DFT results

r²SCAN predicts that MnBO3 (C2/c, #15) has an elongation ratio of the Wulff shape of 1.14, an equilibrium morphology flatness of 1.89, a percentage of total facet area from the dominant form in the equilibrium morphology of 45 %, an average surface energy of the equilibrium crystal shape of 0.67 J/m2, a formation energy of a 5 nm nanoparticle of -2.261 eV atom⁻¹ and a sphericity (Wulff construction) of 0.787.
r²SCAN gives YZrGa3 (Cmcm, #63) an elongation ratio of the Wulff shape of 1.13, an equilibrium morphology flatness of 1, an average surface energy of the equilibrium crystal shape of 1.391 J/m2, a formation energy of a 5 nm nanoparticle of -0.500 eV atom⁻¹ and a sphericity (Wulff construction) of 0.93.
r²SCAN gives CeRhAsN (P4/nmm) an elongation ratio of the Wulff shape of 1, an equilibrium morphology flatness of 1.55, an average surface energy of the equilibrium crystal shape of 1.04 J/m2, a formation energy of a 5 nm nanoparticle of -1.121 eV atom⁻¹, a sphericity (Wulff construction) of 0.89 and an area fraction of {001} facets in the Wulff shape of 9 %.
r²SCAN predicts that YbMgAu (Pnma, #62) has an elongation ratio of the Wulff shape of 1.02, an equilibrium morphology flatness of 1.01, a percentage of total facet area from the dominant form in the equilibrium morphology of 30 %, an average surface energy of the equilibrium crystal shape of 0.921 J/m2, a formation energy of a 5 nm nanoparticle of -0.567 eV atom⁻¹ and a sphericity (Wulff construction) of 0.95.
r²SCAN gives Fe2P-type Pt2Ge (P-62m) an elongation ratio of the Wulff shape of 1, an equilibrium morphology flatness of 1.11, a percentage of total facet area from the dominant form in the equilibrium morphology of 42.5 %, an average surface energy of the equilibrium crystal shape of 1.26 J/m2, a formation energy of a 5 nm nanoparticle of -0.207 eV atom⁻¹ and a sphericity (Wulff construction) of 0.96.
r²SCAN gives Hf11N12 (P-1, #2) an elongation ratio of the Wulff shape of 1.03, an equilibrium morphology flatness of 1.11, a percentage of total facet area from the dominant form in the equilibrium morphology of 36 %, an average surface energy of the equilibrium crystal shape of 1.638 J/m2, a formation energy of a 5 nm nanoparticle of -1.766 eV atom⁻¹ and a sphericity (Wulff construction) of 0.82.
r2SCAN+rVV10 predicts that BiPd2Te2 (P63/mmc) has an elongation ratio of the Wulff shape of 1, an equilibrium morphology flatness of 2.19, a percentage of total facet area from the dominant form in the equilibrium morphology of 43 %, an average surface energy of the equilibrium crystal shape of 0.577 J/m2, a formation energy of a 5 nm nanoparticle of -0.215 eV atom⁻¹ and a sphericity (Wulff construction) of 0.84.
r2SCAN+rVV10 predicts that Zn5SeS4 (I-4m2) has an elongation ratio of the Wulff shape of 1, an equilibrium morphology flatness of 1.01, a percentage of total facet area from the dominant form in the equilibrium morphology of 66 %, an average surface energy of the equilibrium crystal shape of 0.65 J/m2, a formation energy of a 5 nm nanoparticle of -0.831 eV atom⁻¹ and a sphericity (Wulff construction) of 0.91.
r2SCAN+U predicts that FeCr(PO4)2 (P21/m, #11) has an elongation ratio of the Wulff shape of 1.43, an equilibrium morphology flatness of 1.167, a percentage of total facet area from the dominant form in the equilibrium morphology of 40 %, an average surface energy of the equilibrium crystal shape of 0.76 J/m2, a formation energy of a 5 nm nanoparticle of -2.241 eV atom⁻¹ and a sphericity (Wulff construction) of 0.84.
r2SCAN+rVV10 gives Nb3O (R-3c, #167) an elongation ratio of the Wulff shape of 1.05, an equilibrium morphology flatness of 1, an average surface energy of the equilibrium crystal shape of 2.152 J/m2, a formation energy of a 5 nm nanoparticle of -0.749 eV atom⁻¹ and a sphericity (Wulff construction) of 0.95.
r2SCAN+rVV10 gives Ga2BiTe (P4/mmm, #123) (remark: with most of the surface rearranged) an elongation ratio of the Wulff shape of 1, an equilibrium morphology flatness of 1.2, an average surface energy of the equilibrium crystal shape of 0.42 J/m2, a formation energy of a 5 nm nanoparticle of 0.039 eV atom⁻¹ and an area fraction of {001} facets in the Wulff shape of 0.0 %.
r2SCAN+rVV10 gives Mg3BN3 (P63/mmc, #194) an elongation ratio of the Wulff shape of 1.987, an equilibrium morphology flatness of 1, a percentage of total facet area from the dominant form in the equilibrium morphology of 48 %, an average surface energy of the equilibrium crystal shape of 1.52 J/m2, a formation energy of a 5 nm nanoparticle of -0.909 eV atom⁻¹ and a sphericity (Wulff construction) of 0.90.
r2SCAN+rVV10 gives Pr6P5 (C2/m, #12) an elongation ratio of the Wulff shape of 1.01, an equilibrium morphology flatness of 1.011, a percentage of total facet area from the dominant form in the equilibrium morphology of 60 %, an average surface energy of the equilibrium crystal shape of 0.90 J/m2, a formation energy of a 5 nm nanoparticle of -1.389 eV atom⁻¹ and a sphericity (Wulff construction) of 0.83.
r²SCAN predicts that Hf5ZrN4 (C2/m, #12) has an elongation ratio of the Wulff shape of 1.03, an equilibrium morphology flatness of 1.028, a percentage of total facet area from the dominant form in the equilibrium morphology of 60 %, an average surface energy of the equilibrium crystal shape of 1.77 J/m2, a formation energy of a 5 nm nanoparticle of -1.314 eV atom⁻¹ and a sphericity (Wulff construction) of 0.84.
r²SCAN gives Hf2Se (P63/mmc, #194) an elongation ratio of the Wulff shape of 1, an equilibrium morphology flatness of 1.17, a percentage of total facet area from the dominant form in the equilibrium morphology of 30 %, an average surface energy of the equilibrium crystal shape of 1.548 J/m2, a formation energy of a 5 nm nanoparticle of -0.675 eV atom⁻¹ and a sphericity (Wulff construction) of 0.94.
r²SCAN predicts that Ni6ZnGa8 (R-3, #148) has an elongation ratio of the Wulff shape of 1.12, an equilibrium morphology flatness of 1, a percentage of total facet area from the dominant form in the equilibrium morphology of 43 %, an average surface energy of the equilibrium crystal shape of 1.50 J/m2, a formation energy of a 5 nm nanoparticle of -0.242 eV atom⁻¹ and a sphericity (Wulff construction) of 0.93.